DFT results

[GGA-PBEsol] magnesium oxide, Ni_Mg, charge state 0, 2 unpaired spins: separation between the nickel atom and each of its 6 nearest oxygen atoms = 2.11 Å, harmonic nickel–oxygen stretch constant for the 6 closest oxygen atoms = 2.0 eV/Å²